Crystal; Symmetry; Theory; Remark; Result
GeLi2O4Sn; Cm; hybrid DFT (HSE06); doubtful: it includes the strain energy of another functional's geometry; formation energy -1.79 eV per atom
4H-S2Sn; P6_3mc; r2SCAN+D3(BJ); -; volume 23.0 Å³ per atom
WNb3Se8 (tungsten niobium selenide); P-6m2; vdW-DF2; -; formation energy -0.69 eV per atom
Ga4GeSb2Se; I-42m; DFT (PBEsol); -; "shear modulus (Hill average) 30.57 GPa; Young's modulus (Hill average) 76.97 GPa; elastic constant C11 81.42 GPa; elastic constant C12 39.92 GPa; elastic constant C13 38.55 GPa; elastic constant C33 82.36 GPa"
NaScTi2O6 (sodium scandium titanium oxide); R3; hybrid DFT (HSE06); -; computed smallest direct gap 4.993 eV
W2ZrS5Te; P3m1; HSE06+D3(BJ); -; density of states within about 0.2 eV of the Fermi level 0.171 states/eV per atom
CdHg4SeTe4; Imm2; DFT (PBEsol); -; bulk modulus 43 GPa
Al4AsSb3; R3m; TASK; -; electron effective mass 0.19 electron masses
TiZnSn intermetallic; P6_3/mmc; LDA (VWN); -; magnetic moment 0.21 μB per atom
Hf3Ru4Sb (hafnium ruthenium antimonide); R-3m; SevenNet-0 (machine-learned potential); -; "shear modulus (Hill average) 34.35 GPa; Young's modulus (Hill average) 97.41 GPa; elastic constant C11 252.2 GPa; elastic constant C12 181.3 GPa; elastic constant C13 162.6 GPa; elastic constant C33 258.4 GPa"
As2In3P; I-4m2; DFT (PBEsol); -; bulk modulus 59 GPa
Sc4FeIr intermetallic; P4/mmm; PET-OMat-S (machine-learned potential); -; volume 19.6 Å³ per atom